Simulation summary

a-Al$_{2}$O$_{3}$ with an OH site density of 7.2 sites/nm², reaction [C5H7O2]* + Mo(C6H6)2 → [C5H7O2]Mo(C6H6)* + C6H6 at a full inhibitor layer of acetylacetone (enol) (bound by Hacac + OH* → C5H7O2* + H2O; 3.6 per nm²), less one molecule per cell,, 1.11 nm² cell by rev-vdW-DF2//r2SCAN+rVV10 (remark: not checked against measurements; a lower path may exist; a structure isn't fully relaxed; an unconfirmed saddle; one patch of a glass that a learned potential made; the slab has a lower form) -> transition-state energy relative to the separated reactants 1.86 eV